Q: What does vdW-DF-C09 give for Y6AuSe5 (space group #12) (remark: doubtful: it includes the strain energy of another functional's geometry)?
A: The heat of formation is -1.79 eV/atom.

Q: What does DFT (PBEsol) give for La4BiAs2Te (space group #2)?
A: The heat of formation is -1.44 eV/atom.

Q: What does DFT (PBEsol) give for VMoNi12Ga2 (space group #139)?
A: The heat of formation is -0.28 eV/atom.

Q: What does SOGGA give for NaCuF3 (space group #62) (remark: doubtful: it includes the strain energy of another functional's geometry)?
A: The heat of formation is -1.96 eV/atom.

Q: What does PET-OMat-S (machine-learned potential) give for Ta2Nb2AsP7 (space group #1)?
A: The heat of formation is -0.60 eV/atom.

Q: What does rMS-RPBEl give for Ag2CuInSe4 (space group I-42m) (remark: doubtful: it includes the strain energy of another functional's geometry)?
A: The heat of formation is -0.08 eV/atom.

Q: What does SevenNet-0 (machine-learned potential) give for LaO3 (space group #63)?
A: The heat of formation is -2.12 eV/atom.

Task: estimate the r2SCAN meta-GGA result for Ca2MgRh2 (space group P4/mbm).
Answer: heat of formation -0.38 eV/atom

Q: What does DFT (PBEsol) give for Cs4Na4Tl4Bi3Sb (space group #160)?
A: The heat of formation is -0.28 eV/atom.

Q: What does WC give for Ag2CdSnS2Se2 (space group P1) (remark: doubtful: it includes the strain energy of another functional's geometry)?
A: The heat of formation is -0.26 eV/atom.

Task: estimate the MACE-MPA-0 (machine-learned potential) result for Zr4FeGa (space group #124).
Answer: heat of formation -0.30 eV/atom

Task: estimate the r2SCAN+rVV10+SOC result for Hf2Ti2N (space group #65).
Answer: heat of formation -0.85 eV/atom

Task: estimate the r2SCAN meta-GGA result for Ti3Nb3C2As2 (space group #8).
Answer: heat of formation -0.89 eV/atom

Q: What does r2SCAN meta-GGA give for SrPtAs (space group P-6m2)?
A: The heat of formation is -1.17 eV/atom.

Q: What does DFT-LDA give for BaSrMg2In6 (space group #21) (remark: doubtful: it includes the strain energy of another functional's geometry)?
A: The heat of formation is -0.40 eV/atom.

Q: What does DFT-LDA give for NiIn2 (space group #70) (remark: doubtful: it includes the strain energy of another functional's geometry)?
A: The heat of formation is -0.13 eV/atom.

Q: What does r2SCAN meta-GGA give for Sc2AsS (space group #166)?
A: The heat of formation is -1.90 eV/atom.

Task: estimate the r2SCAN+rVV10 result for WCl3Br (space group Immm).
Answer: heat of formation -1.04 eV/atom

Task: estimate the HSE06 hybrid DFT result for K2CuNbSe4 (space group Fddd).
Answer: heat of formation -1.07 eV/atom

Task: estimate the r2SCAN meta-GGA result for SrTa2O6 (space group #162).
Answer: heat of formation -3.26 eV/atom

Q: What does DFT (PBEsol) give for Mg3Zn3S4Se2 (space group #8)?
A: The heat of formation is -1.05 eV/atom.

Q: What does r2SCAN meta-GGA give for Li2ZnHfS4 (space group #111)?
A: The heat of formation is -1.44 eV/atom.

Q: What does r2SCAN meta-GGA give for YFe4Si2 (space group #136) (remark: doubtful: it relaxed to a cell whose proportions differ from the given one's by over 8%)?
A: The heat of formation is -0.37 eV/atom.

Q: What does PET-OMAD-S+D3(BJ) (machine-learned potential) give for K2ScSbTe4 (space group #10)?
A: The heat of formation is -0.88 eV/atom.

Q: What does r2SCAN+rVV10 give for La2Ni4Sb2CN (space group #12)?
A: The heat of formation is -0.57 eV/atom.

Task: estimate the DFT (PBEsol) result for Al3GaTeSeS2 (space group Pm).
Answer: heat of formation -0.56 eV/atom

Q: What does DFT (PBEsol) give for Cd3Hg2S5 (space group #44)?
A: The heat of formation is -0.45 eV/atom.

Task: estimate the SevenNet-l3i5 (machine-learned potential) result for AuAg3In (space group R3m).
Answer: heat of formation 0.02 eV/atom

Task: estimate the DFT (PBEsol) result for W4Ta7Mo5 (space group #215).
Answer: heat of formation -0.14 eV/atom

Q: What does PBEsol+D3 give for Rb6Tl3As2P (space group #5) (remark: doubtful: it includes the strain energy of another functional's geometry)?
A: The heat of formation is -0.27 eV/atom.

Q: What does DFT (PBEsol) give for Cs4Ag2PAs (space group #38)?
A: The heat of formation is -0.35 eV/atom.

Q: What does SevenNet-0 (machine-learned potential) give for Ti4Al5 (space group #139)?
A: The heat of formation is -0.41 eV/atom.